Calculated properties

r2SCAN run on InNi₂Tb₂ (001) surface (Cmmm), half a layer of Tb termination above Ni₂In finished: outer atoms move out from slab middle (Tb) = -0.22 Å
r2SCAN run on B₂BaO₄ (112̄0) surface (R3c), O termination above O and 2 Ba finished: outer atoms move out from slab middle (O) = -0.04 Å
r2SCAN run on IrGe (Pnma), (001) surface, ending in Ge over Ir finished: outer atoms move out from slab middle (Ge) = -0.23 Å
r2SCAN run on Cu2CdSiSe3S (Cm), (010) surface, ending in Cu over Se finished: outer atoms move out from slab middle (Cu) = -0.74 Å
r2SCAN run on PrSn₂ (010) surface (Cmmm), Sn termination above Pr finished: outer atoms move out from slab middle (Sn) = -0.55 Å
r2SCAN run on Nb4O5 (P42/nmc), (201) surface, ending in 2 O over O, 2 O and Nb finished: outer atoms move out from slab middle (O) = -0.04 Å
r2SCAN run on Ruddlesden–Popper O₇Sr₃Ti₂ (001) surface (I4/mmm), O termination above Sr finished: outer atoms move out from slab middle (O) = -0.01 Å
r2SCAN+rVV10 run on C₇H₆AgF₃N₄O₃S (101) surface (P2₁), H termination above F (out of CNHF), CNH (out of CNHF) and 2 C finished: outer atoms move out from slab middle (H) = -0.42 Å
r2SCAN run on α-AlCaF₅ (112̄) surface, F termination above F and F finished: outer atoms move out from slab middle (F) = -0.09 Å
r2SCAN run on Bi₄O₁₁Ru₂ (001) surface (P1̄), half a layer of O termination above O finished: outer atoms move out from slab middle (O) = -0.05 Å
r2SCAN run on BaO₆PbSi₂ (130) surface (Cmcm), 2 O (out of Si₂O₂) termination above O, 2 Si (out of Si₂O₂) and Pb finished: outer atoms move out from slab middle (O) = -0.66 Å
r2SCAN run on Gd₅Ru₂ (100) surface (C2/c), Gd termination above Ru finished: outer atoms move out from slab middle (Gd) = -0.15 Å